crystal; symmetry; system; functional; remark; maximum zone-center phonon frequency (no LO-TO splitting) [cm^-1]
Au2CuSn3; C2/m; -; PET-MAD-S 1.6 (machine-learned potential); without LO-TO splitting; 204
TaSi; P63/mmc, hexagonal; -; r2SCAN; without LO-TO splitting; 465
cubic Laves phase LuAl2; Fd-3m; -; PBEsol; without LO-TO splitting; 431
SnGeO4; Cmmm; +0.75% uniaxial strain along [010]; PET-MAD-S 1.6 (machine-learned potential); without LO-TO splitting; 794
W3Re; P2/m, monoclinic; -; PBEsol; without LO-TO splitting; 217
LuNi2Si2; I4/mmm, tetragonal; (001) biaxial strain, ε = -1%; r2SCAN; without LO-TO splitting; 426
SrSc2TiO6; R32; -; MACE-MPA-0 (machine-learned potential); without LO-TO splitting; 729
trinickel aluminide; Fm-3m, cubic; -; PBE; without LO-TO splitting; 317